{"formula": "SnSe", "case": "sheet", "xc": "DFT-PBEsol", "remark": "without LO-TO splitting", "ω_max(Γ) [cm^-1]": 198}
{"formula": "Nb₂Zr₂HfN₅", "sg": "#8", "case": "-3% [010] uniaxial strain", "xc": "DFT-PBEsol", "V/N [A^3/atom]": 11.1}